Simulation summary

At the r2SCAN level, amorphous SiO2/HfO2 with an oxide layer of 50% La and 50% Yb (remark: a learned potential made the glass) shows an added thickness of 2.68 Å and an energy relative to the crystalline oxide, normalised per cation of -0.193 eV.
At the r2SCAN level, AuCa2Sr (space group Pnma) shows a mean atomic volume of 35.2 Å³ per atom.